Simulation summary

ZrAg₂Cs₂Se₄ in C2
functional: DFT-PBEsol
energy relative to the C222 order with 100% unlike pairs: 126.4 meV/atom

Cs2Cu2HfSe4 in P2, C222 order with 50% unlike pairs
functional: DFT-PBEsol
remark: doubtful: it relaxed to a cell whose proportions differ from the given one's by over 8%
energy relative to the C222 order with 100% unlike pairs: 47.27 meV/atom